| formula | symmetry | case | theory | remark | log10 of the vacancy concentration per host atom required to trap 50% of the H at 100 °C | log10 of the vacancy concentration per host atom required to trap 50% of the H at 400 °C | log10 of the vacancy concentration per host atom required to trap 50% of the H at 800 °C |
|---|---|---|---|---|---|---|---|
| vanadium nitride | No. 187 | one H atom captured by the V monovacancy | r2SCAN+rVV10 on rescaled r2SCAN geometries | not checked against measurements | -8.5 | -5.2 | -3.7 |
| hafnium | No. 194 | one hydrogen atom captured by a single vacancy | r2SCAN+rVV10 on rescaled r2SCAN geometries | not checked against measurements | -7.1 | -4.0 | -2.6 |
| titanium nitride | No. 225 | one H atom captured by the N monovacancy | RPBE on rescaled r2SCAN geometries | not checked against measurements | -37.0 | -20.5 | -12.8 |
| vanadium aluminum carbide | No. 194 | one H atom captured by the C monovacancy | r2SCAN+rVV10 on rescaled r2SCAN geometries | not checked against measurements | -16.7 | -9.3 | -5.9 |